Computed values

CsRb2CoO4 in I-4m2; PBEsol; harmonic mean of the directional hole effective masses 1.924 m0
C6Br4O6Ru2 in C2/m, monoclinic; GAM (remark: doubtful); harmonic mean of the directional hole effective masses 5.859 m0
PbCd4Te5 in R3m; PBEsol; harmonic mean of the directional hole effective masses 0.556 m0
Al2SSe2 in I41md; MGGAC; harmonic mean of the directional hole effective masses 0.630 m0
Ti4Pb2O9F2 in C2/m, monoclinic, +2% biaxial strain in the (010) plane; PBEsol; harmonic mean of the directional hole effective masses 3.403 m0; strain energy 4.101 meV/atom; half-trace of the in-plane stress tensor (compression negative) 3.247 GPa
IrNaS2 in P-3m1, trigonal; r2SCAN; harmonic mean of the directional hole effective masses 0.914 m0; Hill-averaged shear modulus GH 44.67 GPa; Hill-averaged Young's modulus 113.1 GPa; second-order elastic constant C11 187.4 GPa; second-order elastic constant C12 62.42 GPa
Ga2Y2Sc3N7 in R3m, rhombohedral, -2.4% biaxial strain in the (0001) plane; PBEsol (remark: doubtful: the gap is so narrow that the bands may be inverted); harmonic mean of the directional hole effective masses 0.537 m0
NaCaLuH6 in P-6, +1.6% biaxial strain in the (11-20) plane; PBEsol+D3(BJ) (remark: doubtful); harmonic mean of the directional hole effective masses 1.188 m0
BaBi in P-6m2; AK13; harmonic mean of the directional hole effective masses 0.873 m0
TlCaNaSi in F-43m, cubic; EV93 (remark: doubtful); harmonic mean of the directional hole effective masses 0.113 m0
In4Na4As3P in P1, triclinic; PBEsol (remark: doubtful: the gap is so narrow that the bands may be inverted); harmonic mean of the directional hole effective masses 0.390 m0
AuBa2O2I in R-3m, rhombohedral; LAK (remark: doubtful); harmonic mean of the directional hole effective masses 4.598 m0